Relaxed structures from a DFT study of Sc at the coincidence interface of Mo(110) with Ru(0001)

They can include metastable forms and reference structures, such as a clean host or a free molecule. Learned potentials proposed many of the starting structures, and made any amorphous part.

A periodic cell (Mo89Ru64Sc), relaxed in r2SCAN with the first 31 atoms held:
154
Lattice="-5.4571 -7.7175 0 11.8238 -2.5725 0 -0.0549 -0.0776 21.9907" pbc="T T T"
Ru -0.762 -8.306 18.39
Ru -5.352 -7.652 18.4
Ru 6.519 -7.525 18.443
Ru 1.784 -7.045 18.424
Ru 4.373 -6.079 18.427
Ru -0.421 -5.485 18.424
Ru 6.842 -4.699 18.4
Ru 9.372 -3.754 18.443
Ru 4.514 -3.25 18.439
Ru -0.374 -2.723 18.427
Ru 2.247 -1.646 18.439
Ru 4.053 -8.742 18.524
Ru -2.884 -6.584 18.488
Ru 9.046 -6.485 18.524
Ru 7.026 -2.016 18.488
Ru 2.083 -4.283 18.559
Mo -3.232 -7.916 20.695
Mo 2.267 -7.928 20.73
Mo 4.991 -7.882 20.741
Mo 7.729 -7.918 20.704
Mo -0.415 -7.815 20.73
Mo 1.317 -5.367 20.724
Mo 6.768 -5.431 20.709
Mo -1.415 -5.324 20.73
Mo 4.039 -5.251 20.724
Mo 9.545 -5.314 20.741
Mo 0.518 -2.761 20.724
Mo 5.887 -2.788 20.695
Mo 11.262 -2.821 20.709
Mo 3.181 -2.73 20.727
Mo 8.598 -2.744 20.704
Mo 1.387 -9.118 0.944
Mo 6.838 -9.126 0.949
Mo -2.258 -6.542 0.944
Mo 5.027 -3.967 0.947
Mo 7.745 -3.979 0.948
Mo 1.387 -1.392 0.946
Mo 4.12 -1.386 0.948
Mo 4.109 -9.123 0.95
Mo 0.48 -6.536 0.975
Mo 3.202 -6.536 0.961
Mo 5.931 -6.55 0.959
Mo 8.655 -6.548 0.955
Mo -0.428 -3.97 0.96
Mo 2.297 -3.962 0.967
Mo 10.475 -3.975 0.961
Mo -3.172 -7.828 3.182
Mo -0.44 -7.826 3.17
Mo 2.287 -7.831 3.174
Mo 5.015 -7.833 3.18
Mo 7.741 -7.832 3.178
Mo -1.354 -5.255 3.176
Mo 1.377 -5.253 3.18
Mo 4.108 -5.254 3.176
Mo 6.83 -5.261 3.168
Mo 9.562 -5.261 3.18
Mo 0.466 -2.679 3.181
Mo 3.197 -2.68 3.175
Mo 5.921 -2.684 3.174
Mo 8.65 -2.691 3.175
Mo 11.378 -2.69 3.163
Mo 1.367 -9.116 5.391
Mo 4.097 -9.118 5.396
Mo 6.827 -9.116 5.409
Mo -2.263 -6.545 5.394
Mo 0.458 -6.538 5.402
Mo 3.186 -6.537 5.399
Mo 5.908 -6.539 5.399
Mo 8.641 -6.543 5.396
Mo -0.445 -3.97 5.407
Mo 2.281 -3.964 5.402
Mo 5.008 -3.97 5.402
Mo 7.726 -3.971 5.396
Mo 10.461 -3.976 5.41
Mo 1.365 -1.395 5.403
Mo 4.1 -1.394 5.404
Mo -3.184 -7.834 7.627
Mo -0.447 -7.827 7.598
Mo 2.274 -7.832 7.615
Mo 4.983 -7.835 7.601
Mo 7.714 -7.85 7.601
Mo 1.372 -5.25 7.617
Mo 6.817 -5.271 7.634
Mo -1.38 -5.244 7.635
Mo 4.078 -5.244 7.628
Mo 9.552 -5.248 7.607
Mo 0.461 -2.682 7.636
Mo 3.183 -2.673 7.633
Mo 5.899 -2.679 7.624
Mo 8.623 -2.683 7.611
Mo 11.355 -2.693 7.627
Mo 6.82 -9.131 9.84
Mo -2.31 -6.609 9.838
Mo 0.418 -6.564 9.82
Mo 5.797 -6.649 9.823
Mo 10.356 -3.967 9.845
Mo 7.683 -3.911 9.831
Mo 4.145 -1.299 9.844
Mo 1.385 -9.167 9.854
Mo 4.091 -9.086 9.857
Mo 3.152 -6.496 9.85
Mo 2.274 -3.962 9.887
Mo 4.986 -3.977 9.876
Mo -0.33 -3.936 9.874
Mo 1.347 -1.42 9.879
Sc 8.648 -6.524 9.954
Ru 1.177 -5.604 12.032
Ru 8.637 -2.356 12.035
Ru 5.675 -8.87 12.144
Ru 0.836 -8.303 12.143
Ru -3.854 -7.852 12.101
Ru -1.291 -6.817 12.147
Ru -3.699 -5.252 12.143
Ru 3.676 -4.602 12.121
Ru 6.188 -3.374 12.115
Ru 1.298 -2.914 12.146
Ru 3.422 -7.335 12.158
Ru 5.936 -6.021 12.161
Ru 8.423 -4.961 12.201
Ru -1.22 -4.09 12.165
Ru 3.765 -1.936 12.154
Ru -0.788 -1.319 12.186
Ru -0.718 -8.269 14.226
Ru 1.821 -7.072 14.223
Ru 4.324 -6.002 14.247
Ru -0.433 -5.491 14.238
Ru 7.051 -2.066 14.244
Ru 4.08 -8.738 14.288
Ru -5.436 -7.697 14.252
Ru 6.567 -7.549 14.253
Ru -2.919 -6.596 14.26
Ru 9.061 -6.469 14.284
Ru 6.841 -4.797 14.271
Ru 2.062 -4.337 14.264
Ru 9.355 -3.713 14.261
Ru 4.557 -3.279 14.253
Ru -0.256 -2.778 14.266
Ru 2.227 -1.628 14.253
Ru 5.653 -8.842 16.344
Ru 0.879 -8.359 16.33
Ru -3.825 -7.887 16.304
Ru 8.148 -7.756 16.325
Ru 3.377 -7.285 16.347
Ru -1.349 -6.789 16.328
Ru 5.921 -6.092 16.338
Ru 1.157 -5.616 16.294
Ru 8.429 -5.015 16.345
Ru 3.633 -4.563 16.335
Ru -1.17 -4.075 16.349
Ru 6.122 -3.338 16.307
Ru 1.319 -2.926 16.339
Ru 8.619 -2.296 16.325
Ru 3.817 -1.844 16.309
Ru -0.891 -1.275 16.339

A periodic cell (Mo89Ru64Sc), relaxed in r2SCAN with the first 31 atoms held:
154
Lattice="-5.4571 -7.7175 0 11.8238 -2.5725 0 -0.0549 -0.0776 21.9907" pbc="T T T"
Ru -0.762 -8.306 18.39
Ru -5.352 -7.652 18.4
Ru 6.519 -7.525 18.443
Ru 1.784 -7.045 18.424
Ru 4.373 -6.079 18.427
Ru -0.421 -5.485 18.424
Ru 6.842 -4.699 18.4
Ru 9.372 -3.754 18.443
Ru 4.514 -3.25 18.439
Ru -0.374 -2.723 18.427
Ru 2.247 -1.646 18.439
Ru 4.053 -8.742 18.524
Ru -2.884 -6.584 18.488
Ru 9.046 -6.485 18.524
Ru 7.026 -2.016 18.488
Ru 2.083 -4.283 18.559
Mo -3.232 -7.916 20.695
Mo 2.267 -7.928 20.73
Mo 4.991 -7.882 20.741
Mo 7.729 -7.918 20.704
Mo -0.415 -7.815 20.73
Mo 1.317 -5.367 20.724
Mo 6.768 -5.431 20.709
Mo -1.415 -5.324 20.73
Mo 4.039 -5.251 20.724
Mo 9.545 -5.314 20.741
Mo 0.518 -2.761 20.724
Mo 5.887 -2.788 20.695
Mo 11.262 -2.821 20.709
Mo 3.181 -2.73 20.727
Mo 8.598 -2.744 20.704
Mo 1.393 -9.12 0.945
Mo -2.252 -6.544 0.943
Mo 5.034 -3.971 0.949
Mo 7.748 -3.98 0.945
Mo 1.391 -1.393 0.949
Mo 4.126 -1.39 0.947
Mo 4.115 -9.126 0.953
Mo 6.843 -9.129 0.951
Mo 5.937 -6.553 0.96
Mo 8.66 -6.55 0.954
Mo 0.486 -6.538 0.976
Mo 3.206 -6.538 0.959
Mo -0.42 -3.973 0.957
Mo 2.303 -3.964 0.966
Mo 10.48 -3.978 0.961
Mo -3.158 -7.836 3.178
Mo -0.431 -7.829 3.171
Mo 2.299 -7.835 3.174
Mo 5.021 -7.834 3.177
Mo 7.751 -7.84 3.178
Mo -1.347 -5.258 3.177
Mo 1.389 -5.258 3.18
Mo 4.118 -5.258 3.175
Mo 6.844 -5.268 3.173
Mo 9.573 -5.263 3.17
Mo 0.477 -2.683 3.18
Mo 3.21 -2.684 3.174
Mo 5.933 -2.688 3.176
Mo 8.663 -2.694 3.176
Mo 11.389 -2.691 3.173
Mo 1.383 -9.123 5.392
Mo 4.109 -9.119 5.397
Mo 6.838 -9.126 5.395
Mo -2.252 -6.555 5.4
Mo 5.921 -6.55 5.4
Mo 8.657 -6.555 5.406
Mo 0.473 -6.546 5.394
Mo 3.204 -6.546 5.406
Mo -0.433 -3.973 5.406
Mo 2.297 -3.971 5.402
Mo 5.025 -3.978 5.397
Mo 7.747 -3.98 5.4
Mo 10.478 -3.979 5.412
Mo 1.389 -1.405 5.399
Mo 4.115 -1.402 5.41
Mo -3.18 -7.829 7.64
Mo -0.424 -7.838 7.596
Mo 2.282 -7.829 7.611
Mo 5.024 -7.849 7.626
Mo 7.754 -7.824 7.595
Mo -1.342 -5.257 7.618
Mo 1.384 -5.251 7.622
Mo 4.101 -5.253 7.624
Mo 6.834 -5.271 7.622
Mo 9.562 -5.272 7.614
Mo 0.481 -2.695 7.631
Mo 3.219 -2.69 7.626
Mo 5.931 -2.694 7.634
Mo 8.642 -2.691 7.613
Mo 11.367 -2.719 7.603
Mo 4.034 -9.074 9.845
Mo 0.438 -6.576 9.82
Mo 5.896 -6.581 9.836
Mo -2.224 -6.539 9.843
Mo 7.731 -3.994 9.841
Mo 10.368 -4.015 9.828
Mo 4.163 -1.309 9.847
Mo 1.396 -9.181 9.858
Sc 6.834 -9.201 9.946
Mo 3.188 -6.503 9.857
Mo 8.682 -6.546 9.864
Mo 2.29 -3.986 9.886
Mo 5.01 -4.015 9.873
Mo -0.381 -3.949 9.867
Mo 1.428 -1.503 9.872
Ru 1.16 -5.592 12.032
Ru 8.628 -2.357 12.038
Ru 0.818 -8.304 12.143
Ru -3.812 -7.897 12.142
Ru 8.111 -7.751 12.071
Ru 3.654 -4.594 12.131
Ru 6.164 -3.361 12.1
Ru 1.279 -2.905 12.143
Ru -0.784 -1.266 12.15
Ru 5.592 -8.819 12.197
Ru 3.399 -7.337 12.168
Ru -1.295 -6.813 12.158
Ru 5.875 -6.031 12.206
Ru 8.389 -5.008 12.157
Ru -1.246 -4.071 12.158
Ru 3.756 -1.926 12.157
Ru -0.722 -8.266 14.237
Ru -5.434 -7.688 14.248
Ru 1.8 -7.067 14.226
Ru -0.442 -5.475 14.23
Ru 9.347 -3.72 14.241
Ru -0.273 -2.762 14.25
Ru 7.042 -2.064 14.242
Ru 4.07 -8.74 14.295
Ru 6.571 -7.542 14.261
Ru -2.931 -6.585 14.251
Ru 9.046 -6.468 14.285
Ru 4.299 -5.99 14.269
Ru 6.837 -4.789 14.259
Ru 2.051 -4.334 14.266
Ru 4.549 -3.275 14.253
Ru 2.22 -1.629 14.261
Ru 5.652 -8.841 16.345
Ru 0.875 -8.359 16.332
Ru -3.828 -7.881 16.307
Ru 8.146 -7.754 16.328
Ru 3.367 -7.285 16.349
Ru -1.355 -6.781 16.327
Ru 5.917 -6.087 16.339
Ru 1.146 -5.611 16.293
Ru 8.427 -5.013 16.341
Ru 3.624 -4.558 16.342
Ru -1.176 -4.069 16.349
Ru 6.12 -3.336 16.304
Ru 1.306 -2.921 16.336
Ru 8.614 -2.302 16.32
Ru 3.813 -1.842 16.31
Ru -0.897 -1.267 16.332

A slab (Mo89Ru64Sc), relaxed in r2SCAN with the first 31 atoms held:
154
Lattice="-5.4571 -7.7175 0 11.8238 -2.5725 0 0 0 32.57" pbc="T T F"
Ru -0.761 -8.306 12.695
Ru -5.352 -7.652 12.705
Ru 6.519 -7.525 12.748
Ru 1.785 -7.045 12.729
Ru 4.373 -6.079 12.733
Ru -0.421 -5.485 12.729
Ru 6.843 -4.699 12.705
Ru 9.372 -3.754 12.748
Ru 4.515 -3.25 12.744
Ru -0.373 -2.723 12.733
Ru 2.247 -1.647 12.744
Ru 4.053 -8.742 12.829
Ru -2.884 -6.584 12.793
Ru 9.047 -6.485 12.829
Ru 7.027 -2.016 12.793
Ru 2.083 -4.283 12.865
Mo -3.232 -7.916 15
Mo 2.268 -7.928 15.035
Mo 4.991 -7.882 15.046
Mo 7.729 -7.918 15.009
Mo -0.414 -7.815 15.035
Mo 1.317 -5.367 15.029
Mo 6.769 -5.432 15.014
Mo -1.415 -5.324 15.035
Mo 4.04 -5.251 15.029
Mo 9.545 -5.314 15.046
Mo 0.519 -2.761 15.029
Mo 5.887 -2.788 15
Mo 11.263 -2.821 15.014
Mo 3.182 -2.73 15.032
Mo 8.598 -2.745 15.009
Ru 5.663 -8.872 6.511
Ru 0.883 -8.382 6.51
Ru -3.888 -7.896 6.504
Ru 8.157 -7.74 6.501
Ru 3.387 -7.262 6.511
Ru -1.378 -6.782 6.51
Ru 5.892 -6.131 6.517
Ru 1.119 -5.647 6.506
Ru 8.392 -5.009 6.512
Ru 3.622 -4.539 6.501
Ru -1.158 -4.049 6.51
Ru 10.896 -3.88 6.517
Ru 6.125 -3.402 6.503
Ru 1.332 -2.921 6.5
Ru 8.626 -2.281 6.501
Ru 3.842 -1.798 6.501
Ru 4.069 -8.708 8.544
Ru -0.704 -8.227 8.518
Ru 6.581 -7.569 8.536
Ru 1.802 -7.082 8.524
Ru -2.963 -6.594 8.53
Ru 4.302 -5.974 8.529
Ru -0.46 -5.482 8.524
Ru 6.815 -4.826 8.519
Ru 2.04 -4.348 8.531
Ru -2.748 -3.888 8.544
Ru 9.312 -3.711 8.536
Ru 4.531 -3.246 8.519
Ru -0.248 -2.756 8.529
Ru 7.045 -2.095 8.53
Ru 2.247 -1.632 8.519
Ru -0.004 -0.004 8.519
Ru 5.651 -8.851 10.637
Ru 0.877 -8.367 10.634
Ru -3.839 -7.895 10.604
Ru 8.15 -7.749 10.628
Ru 3.374 -7.274 10.642
Ru -1.365 -6.781 10.634
Ru 5.911 -6.1 10.632
Ru 1.142 -5.616 10.608
Ru 8.412 -5.015 10.637
Ru 3.626 -4.55 10.639
Ru -1.166 -4.063 10.642
Ru 6.11 -3.354 10.604
Ru 1.317 -2.92 10.639
Ru 8.619 -2.291 10.628
Ru 3.819 -1.828 10.597
Ru -0.905 -1.281 10.631
Mo 6.794 -9.204 17.245
Mo -2.302 -6.62 17.244
Mo 8.609 -6.624 17.249
Mo 7.701 -4.057 17.246
Mo 4.981 -4.045 17.245
Mo 4.074 -1.464 17.245
Mo 6.797 -1.478 17.245
Mo 4.067 -9.201 17.251
Mo 0.435 -6.618 17.27
Mo 3.155 -6.613 17.259
Mo 5.888 -6.628 17.257
Mo 10.433 -4.054 17.255
Mo -0.472 -4.049 17.26
Mo 2.25 -4.042 17.262
Mo 1.342 -1.471 17.252
Mo -3.21 -7.91 19.482
Mo -0.484 -7.902 19.472
Mo 2.253 -7.911 19.47
Mo 4.978 -7.909 19.47
Mo 7.71 -7.915 19.475
Mo -1.393 -5.332 19.464
Mo 1.335 -5.332 19.484
Mo 4.068 -5.331 19.467
Mo 6.794 -5.34 19.465
Mo 9.531 -5.337 19.478
Mo 0.434 -2.758 19.48
Mo 3.161 -2.758 19.475
Mo 5.885 -2.762 19.47
Mo 8.615 -2.766 19.466
Mo 11.342 -2.766 19.471
Mo 4.073 -9.198 21.704
Mo 6.792 -9.195 21.705
Mo -2.299 -6.627 21.715
Mo 0.425 -6.619 21.699
Mo 3.159 -6.62 21.694
Mo 5.885 -6.623 21.689
Mo 8.618 -6.623 21.7
Mo -0.478 -4.046 21.72
Mo 2.253 -4.047 21.705
Mo 4.976 -4.046 21.703
Mo 7.709 -4.048 21.691
Mo 10.437 -4.046 21.705
Mo 1.338 -1.474 21.705
Mo 4.065 -1.481 21.709
Mo 6.793 -1.477 21.687
Mo -0.472 -7.916 23.937
Mo 2.25 -7.907 23.928
Mo 4.97 -7.91 23.924
Mo 7.699 -7.902 23.933
Mo -1.39 -5.335 23.949
Mo 1.348 -5.339 23.936
Mo 4.075 -5.335 23.925
Mo 6.796 -5.335 23.929
Mo 9.516 -5.329 23.938
Mo 5.895 -2.77 23.924
Mo 8.608 -2.755 23.922
Mo -3.208 -7.897 23.953
Mo 0.43 -2.772 23.954
Mo 11.372 -2.783 23.977
Mo 3.131 -2.741 23.974
Mo 1.362 -9.179 26.06
Mo 4.081 -9.205 26.075
Mo 6.758 -9.078 26.072
Mo -2.312 -6.619 26.055
Mo 0.431 -6.625 26.061
Mo 3.144 -6.634 26.054
Mo 5.903 -6.609 26.055
Mo 8.615 -6.617 26.061
Mo 2.285 -4.166 26.072
Mo -0.467 -4.051 26.055
Mo 7.684 -4.064 26.06
Mo 4.966 -4.036 26.073
Mo 10.312 -4.049 26.064
Mo 4.191 -1.475 26.063
Sc 1.34 -1.477 26.467

A slab (Mo90Ru64Sc), relaxed in r2SCAN with the first 31 atoms held:
155
Lattice="-5.4571 -7.7175 0 11.8238 -2.5725 0 0 0 32.57" pbc="T T F"
Ru -0.761 -8.306 12.695
Ru -5.352 -7.652 12.705
Ru 6.519 -7.525 12.748
Ru 1.785 -7.045 12.729
Ru 4.373 -6.079 12.733
Ru -0.421 -5.485 12.729
Ru 6.843 -4.699 12.705
Ru 9.372 -3.754 12.748
Ru 4.515 -3.25 12.744
Ru -0.373 -2.723 12.733
Ru 2.247 -1.647 12.744
Ru 4.053 -8.742 12.829
Ru -2.884 -6.584 12.793
Ru 9.047 -6.485 12.829
Ru 7.027 -2.016 12.793
Ru 2.083 -4.283 12.865
Mo -3.232 -7.916 15
Mo 2.268 -7.928 15.035
Mo 4.991 -7.882 15.046
Mo 7.729 -7.918 15.009
Mo -0.414 -7.815 15.035
Mo 1.317 -5.367 15.029
Mo 6.769 -5.432 15.014
Mo -1.415 -5.324 15.035
Mo 4.04 -5.251 15.029
Mo 9.545 -5.314 15.046
Mo 0.519 -2.761 15.029
Mo 5.887 -2.788 15
Mo 11.263 -2.821 15.014
Mo 3.182 -2.73 15.032
Mo 8.598 -2.745 15.009
Sc 6.814 -4.82 4.572
Ru 5.669 -8.868 6.506
Ru 0.875 -8.397 6.506
Ru -3.897 -7.882 6.497
Ru 8.156 -7.74 6.492
Ru 3.393 -7.257 6.506
Ru -1.381 -6.785 6.508
Ru 5.844 -6.203 6.492
Ru 1.137 -5.651 6.499
Ru 8.483 -5.032 6.484
Ru 3.623 -4.54 6.492
Ru -1.168 -4.029 6.507
Ru 10.885 -3.897 6.514
Ru 6.076 -3.318 6.477
Ru 1.333 -2.927 6.497
Ru 8.631 -2.279 6.49
Ru 3.863 -1.805 6.499
Ru 4.075 -8.702 8.544
Ru -0.705 -8.226 8.519
Ru 1.796 -7.081 8.527
Ru -2.961 -6.604 8.527
Ru 4.288 -5.959 8.544
Ru -0.452 -5.486 8.517
Ru 6.813 -4.832 8.513
Ru 2.032 -4.35 8.528
Ru 9.304 -3.692 8.546
Ru 4.513 -3.257 8.54
Ru -0.243 -2.759 8.529
Ru 7.069 -2.093 8.543
Ru 2.241 -1.627 8.513
Ru 0 -0.01 8.522
Ru 6.602 -7.576 8.55
Ru -2.75 -3.906 8.566
Ru 5.65 -8.854 10.636
Ru 0.875 -8.367 10.633
Ru -3.838 -7.897 10.605
Ru 8.15 -7.754 10.639
Ru 3.373 -7.277 10.642
Ru -1.365 -6.78 10.633
Ru 5.908 -6.102 10.628
Ru 1.139 -5.614 10.608
Ru 8.411 -5.013 10.632
Ru -1.16 -4.066 10.641
Ru 6.111 -3.355 10.598
Ru 1.319 -2.919 10.638
Ru 8.622 -2.29 10.638
Ru 3.814 -1.823 10.597
Ru -0.906 -1.282 10.63
Ru 3.622 -4.552 10.65
Mo 6.792 -9.203 17.246
Mo -2.303 -6.62 17.243
Mo 7.699 -4.056 17.246
Mo 4.982 -4.046 17.247
Mo 1.341 -1.47 17.248
Mo 4.075 -1.465 17.246
Mo 6.798 -1.479 17.244
Mo 4.066 -9.2 17.252
Mo 0.434 -6.617 17.275
Mo 3.156 -6.614 17.258
Mo 5.886 -6.627 17.256
Mo 8.61 -6.626 17.253
Mo 10.431 -4.053 17.256
Mo -0.472 -4.048 17.259
Mo 2.252 -4.042 17.262
Mo -3.209 -7.908 19.474
Mo -0.478 -7.905 19.468
Mo 2.252 -7.911 19.474
Mo 4.977 -7.908 19.474
Mo 7.705 -7.912 19.471
Mo -1.394 -5.333 19.473
Mo 1.339 -5.336 19.479
Mo 4.069 -5.332 19.471
Mo 6.794 -5.34 19.469
Mo 9.525 -5.335 19.474
Mo 0.432 -2.761 19.472
Mo 3.162 -2.759 19.472
Mo 5.887 -2.763 19.474
Mo 8.612 -2.765 19.47
Mo 11.34 -2.766 19.468
Mo 1.337 -9.195 21.7
Mo 4.069 -9.195 21.702
Mo 6.796 -9.194 21.703
Mo -2.298 -6.624 21.7
Mo 0.43 -6.622 21.702
Mo 3.158 -6.622 21.705
Mo 5.886 -6.622 21.701
Mo 8.614 -6.621 21.703
Mo 10.435 -4.051 21.701
Mo -0.48 -4.049 21.705
Mo 2.249 -4.049 21.703
Mo 4.98 -4.049 21.701
Mo 7.707 -4.049 21.703
Mo 1.338 -1.474 21.701
Mo 4.067 -1.477 21.706
Mo -3.209 -7.907 23.945
Mo -0.48 -7.909 23.945
Mo 2.249 -7.908 23.945
Mo 4.977 -7.91 23.946
Mo 7.706 -7.908 23.943
Mo -1.39 -5.336 23.945
Mo 1.34 -5.334 23.946
Mo 4.068 -5.336 23.946
Mo 6.797 -5.335 23.946
Mo 9.524 -5.336 23.945
Mo 0.43 -2.764 23.946
Mo 3.158 -2.763 23.943
Mo 5.888 -2.763 23.946
Mo 8.615 -2.763 23.944
Mo 11.344 -2.762 23.946
Mo 1.34 -9.194 26.067
Mo 4.069 -9.193 26.069
Mo 6.795 -9.194 26.068
Mo -2.299 -6.621 26.067
Mo 0.43 -6.621 26.069
Mo 3.158 -6.622 26.066
Mo 5.888 -6.622 26.068
Mo 8.616 -6.621 26.069
Mo 2.247 -4.051 26.07
Mo 7.707 -4.05 26.068
Mo -0.48 -4.049 26.067
Mo 4.976 -4.049 26.067
Mo 10.433 -4.048 26.068
Mo 1.341 -1.478 26.067
Mo 4.068 -1.476 26.067

A slab (Mo90Ru64Sc), relaxed in r2SCAN with the first 31 atoms held:
155
Lattice="-5.4571 -7.7175 0 11.8238 -2.5725 0 0 0 32.57" pbc="T T F"
Ru -0.761 -8.306 12.695
Ru -5.352 -7.652 12.705
Ru 6.519 -7.525 12.748
Ru 1.785 -7.045 12.729
Ru 4.373 -6.079 12.733
Ru -0.421 -5.485 12.729
Ru 6.843 -4.699 12.705
Ru 9.372 -3.754 12.748
Ru 4.515 -3.25 12.744
Ru -0.373 -2.723 12.733
Ru 2.247 -1.647 12.744
Ru 4.053 -8.742 12.829
Ru -2.884 -6.584 12.793
Ru 9.047 -6.485 12.829
Ru 7.027 -2.016 12.793
Ru 2.083 -4.283 12.865
Mo -3.232 -7.916 15
Mo 2.268 -7.928 15.035
Mo 4.991 -7.882 15.046
Mo 7.729 -7.918 15.009
Mo -0.414 -7.815 15.035
Mo 1.317 -5.367 15.029
Mo 6.769 -5.432 15.014
Mo -1.415 -5.324 15.035
Mo 4.04 -5.251 15.029
Mo 9.545 -5.314 15.046
Mo 0.519 -2.761 15.029
Mo 5.887 -2.788 15
Mo 11.263 -2.821 15.014
Mo 3.182 -2.73 15.032
Mo 8.598 -2.745 15.009
Sc 7.404 -6.417 4.56
Ru 5.66 -8.867 6.482
Ru 0.887 -8.403 6.504
Ru -3.884 -7.892 6.501
Ru 3.396 -7.255 6.509
Ru -1.388 -6.777 6.509
Ru 5.815 -6.12 6.501
Ru 1.111 -5.643 6.5
Ru -3.609 -5.235 6.477
Ru 8.424 -4.965 6.485
Ru 3.633 -4.551 6.502
Ru -1.165 -4.051 6.488
Ru 10.895 -3.884 6.513
Ru 6.129 -3.409 6.484
Ru 1.318 -2.925 6.496
Ru 8.633 -2.289 6.502
Ru 3.85 -1.804 6.495
Ru 4.075 -8.7 8.538
Ru -0.697 -8.234 8.514
Ru 6.583 -7.574 8.539
Ru 1.792 -7.088 8.52
Ru -0.46 -5.484 8.518
Ru 6.819 -4.824 8.526
Ru 2.034 -4.347 8.527
Ru 4.532 -3.247 8.514
Ru -0.247 -2.758 8.525
Ru 7.046 -2.097 8.526
Ru 2.248 -1.641 8.513
Ru 0.001 0 8.512
Ru -2.956 -6.616 8.571
Ru 4.278 -5.972 8.573
Ru -2.743 -3.885 8.552
Ru 9.323 -3.703 8.566
Ru 5.652 -8.852 10.637
Ru 0.877 -8.371 10.632
Ru -3.843 -7.904 10.607
Ru 8.148 -7.748 10.627
Ru 3.37 -7.282 10.644
Ru -1.354 -6.782 10.636
Ru 5.912 -6.102 10.626
Ru 1.138 -5.616 10.605
Ru 8.411 -5.017 10.636
Ru 3.622 -4.541 10.643
Ru -1.164 -4.065 10.64
Ru 6.111 -3.355 10.603
Ru 1.318 -2.92 10.636
Ru 8.618 -2.285 10.628
Ru 3.819 -1.831 10.596
Ru -0.898 -1.28 10.631
Mo 6.792 -9.203 17.246
Mo -2.302 -6.62 17.243
Mo 7.699 -4.057 17.245
Mo 4.982 -4.046 17.247
Mo 1.341 -1.47 17.248
Mo 4.075 -1.465 17.246
Mo 6.798 -1.479 17.243
Mo 4.066 -9.2 17.252
Mo 0.433 -6.616 17.275
Mo 3.156 -6.614 17.258
Mo 5.886 -6.627 17.256
Mo 8.61 -6.625 17.254
Mo 10.431 -4.053 17.256
Mo -0.472 -4.048 17.259
Mo 2.252 -4.042 17.262
Mo -3.209 -7.908 19.474
Mo -0.478 -7.905 19.468
Mo 2.252 -7.911 19.474
Mo 4.977 -7.907 19.474
Mo 7.706 -7.911 19.471
Mo -1.394 -5.333 19.473
Mo 1.339 -5.336 19.479
Mo 4.069 -5.332 19.471
Mo 6.794 -5.34 19.468
Mo 9.525 -5.334 19.474
Mo 0.432 -2.761 19.472
Mo 3.162 -2.759 19.472
Mo 5.887 -2.763 19.474
Mo 8.612 -2.765 19.47
Mo 11.341 -2.766 19.468
Mo 1.337 -9.195 21.7
Mo 4.069 -9.195 21.702
Mo 6.796 -9.193 21.703
Mo -2.298 -6.624 21.7
Mo 0.43 -6.622 21.702
Mo 3.158 -6.622 21.705
Mo 5.886 -6.621 21.701
Mo 8.614 -6.621 21.703
Mo 10.435 -4.05 21.701
Mo -0.48 -4.049 21.705
Mo 2.249 -4.049 21.703
Mo 4.98 -4.049 21.701
Mo 7.707 -4.049 21.703
Mo 1.338 -1.474 21.701
Mo 4.068 -1.477 21.705
Mo -3.209 -7.907 23.945
Mo -0.48 -7.909 23.945
Mo 2.249 -7.908 23.945
Mo 4.977 -7.91 23.946
Mo 7.706 -7.908 23.943
Mo -1.389 -5.336 23.945
Mo 1.34 -5.334 23.946
Mo 4.068 -5.336 23.946
Mo 6.797 -5.335 23.946
Mo 9.524 -5.336 23.945
Mo 0.43 -2.763 23.946
Mo 3.158 -2.763 23.943
Mo 5.888 -2.762 23.946
Mo 8.615 -2.763 23.944
Mo 11.344 -2.762 23.946
Mo 1.34 -9.194 26.067
Mo 4.069 -9.193 26.069
Mo 6.796 -9.194 26.068
Mo -2.299 -6.621 26.067
Mo 0.43 -6.621 26.069
Mo 3.158 -6.621 26.066
Mo 5.888 -6.622 26.068
Mo 8.616 -6.621 26.069
Mo 2.247 -4.051 26.07
Mo -0.48 -4.049 26.067
Mo 4.976 -4.049 26.067
Mo 7.707 -4.05 26.067
Mo 10.433 -4.048 26.068
Mo 1.341 -1.478 26.067
Mo 4.068 -1.476 26.067
